Simulation summary

MoO2Br2 adsorbed on the Br-precovered (6.5 nm⁻²), Si-terminated (112) surface of tetragonal MoSi2, supercell area of 1.24 nm² by rev-vdW-DF2 (remark: the surface itself rearranges; it may split as it lands; the layer has a lower arrangement that the search missed) => shortest adsorbate-to-substrate Mo–Si bond distance 2.48 angstrom, d_min(Mo_ads-Mo_surf) 2.95 angstrom, shortest adsorbate-to-substrate Br–Si bond distance 2.45 angstrom, shortest adsorbate-to-substrate O–Si bond distance 1.69 angstrom, shortest adsorbate-to-substrate O–Mo bond distance 2.15 angstrom, maximum Mo-Br bond length within the adsorbate 2.77 angstrom